| formula | space group | theory | bulk modulus [GPa] |
|---|---|---|---|
| Mg(NO3)2·2H2O | P21/c | r2SCAN+rVV10 | 27 |
| C18H28FeN14O2Se2 | P-1 | r2SCAN+rVV10 | 18 |
| K2CdSb(SH)S3 | P-1 | r2SCAN+rVV10 | 23 |
| MgPdAl3 | Pnma | r²SCAN | 86 |
| Gd5Ru19P12 | P-62m | r²SCAN | 220 |
| HgSO4 | Pmn21 | r²SCAN | 71 |
| Ti4Mo3 | Cm | r²SCAN | 161 |
| CaCuZnGa2 | I-4m2 | r²SCAN | 72 |
| BaSbAs2 | C2/m | r2SCAN+rVV10 | 39 |
| CaGeIrO6 | P-31c | r²SCAN | 119 |
| LaMg2Cu | Cmcm | r²SCAN | 49 |
| BaHf2N3 | Immm | r²SCAN | 163 |
| Li2CrTc3O8 | R3m | r2SCAN+U | 165 |
| Cs3V2Cl9 | P63/mmc | r2SCAN+U+rVV10 | 17 |
| SrCu2S2 | Pnma | r²SCAN | 80 |
| CuBF4 | P21/c | r²SCAN | 18 |
| Ti3Pd5 | P4/mmm | r²SCAN | 177 |
| Pt2AuTe3 | P-3m1 | r²SCAN | 67 |
| ZrAu4 | Pnma | r²SCAN | 157 |
| TaIrGa | P-62m | r²SCAN | 242 |
| Ca2RhIr3P4 | P-4m2 | r²SCAN | 169 |
| ThHfFe2H6 | R-3m | r²SCAN | 145 |
| Rh4CuZn3 | I4/mmm | r²SCAN | 198 |
| Zr4SnC3 | P63/mmc | r²SCAN | 170 |
| La6Bi3Sb2Se | C2/m | r2SCAN+rVV10 | 58 |
| Cu2BeGeTe4 | I-4 | r2SCAN+rVV10 | 60 |
| Y6CoZn5 | Immm | r²SCAN | 66 |
| BaPd4Ag8 | I4/mmm | r²SCAN | 96 |
| HfVSi | P4/nmm | r²SCAN | 172 |
| Y4Co3Ga16 | P4/mmm | r²SCAN | 97 |
| Cr3GeC2 | P63/mmc | r²SCAN | 151 |
| La2FeAuC | P4/mmm | r²SCAN | 87 |